## YI3, neutral V(I) center (2-fold site) in a sheet, 32-atom simulation cell
HISS results
remark: doubtful
CBM depth below vacuum: 3.48 eV

## tetragonal Rb2NiCl5 (I4mm)
r2SCAN+rVV10 results
heat of formation: -1.61 eV per atom

## triclinic Au3Ag2In2(001) (P-1), film 19.8 angstroms in thickness
PET-MAD-S 1.6 (machine-learned potential) results
surface energy γ: 0.81 J/m^2

## LiNbO3-type ZnTiO3, Mg(Ti) center, x_Mg = 25%
vdW-DF-C09 results
total spin moment ms of the cell: 1.999 μ_B
largest atomic spin magnetic moment: 0.371 μ_B

## tetragonal MgY2(110) (P4/mmm), film 7.8 angstroms in thickness
r²SCAN results
mean nearest-neighbour distance: 3.262 angstrom
vertical distance between the film's topmost and bottommost nuclei: 5.314 angstrom
minimum atomic pair distance r_min: 3.203 angstrom

## tetragonal HfPt6Ag (P4/mmm), neutral Pt(Ag) center, 32-atom supercell, elemental reference states
HSE results
remark: doubtful: it includes the strain energy of another functional's geometry
E_form: -0.04 eV

## A15 Nb3Ge, Pb(Ge) center, site fraction 1/8
GGA-PBEsol results
ΔE_sub: 1.65 eV

## tetragonal ScHf2Si2(100) (P4/mbm), film 7.0 angstroms in thickness
r2SCAN+SOC results
electronic density of states near the Fermi level (within about 0.2 eV): 0.928 states/eV per atom